- tetragonal KLi3S2 (P4/nmm), gap: HSE06, wavelength: 589, thickness: 500: r2SCAN+rVV10 with independent particles and HSE06's gap, at 589 nm sub-direct-gap refractive index n(589 nm) 1.97, Δn at 589 nm (for hν < direct Eg) 0.016
- triclinic Bi2GeTeO8 (P-1), gap: HSE06, wavelength: 589, thickness: 500: r2SCAN with independent particles and HSE06's gap, at 589 nm sub-direct-gap refractive index n(589 nm) 2.25, Δn at 589 nm (for hν < direct Eg) 0.082
- orthorhombic TiNBr (Pca2_1), gap: HSE06, wavelength: 589, thickness: 500: r2SCAN+rVV10 with independent particles and HSE06's gap, at 589 nm sub-direct-gap refractive index n(589 nm) 2.37, Δn at 589 nm (for hν < direct Eg) 0.172
- monoclinic LiBaAsP6 (P2_1/m), gap: HSE06, wavelength: 589, thickness: 500: r2SCAN with independent particles and HSE06's gap, at 589 nm sub-direct-gap refractive index n(589 nm) 3.13, Δn at 589 nm (for hν < direct Eg) 0.171